When ordered Co₂TaSi₁.₅Ge₀.₅ in Amm2, orthorhombic is calculated with PET-OMat-S (machine-learned potential) (remark: without LO-TO splitting), the highest-frequency Γ mode without LO–TO splitting is 524 1/cm.

When Ni₅Ir₂Fe₃ in P3m1, trigonal (+3% [0001] uniaxial strain) is calculated with v2-sregTM, the calculated energy gap is 0.00 eV.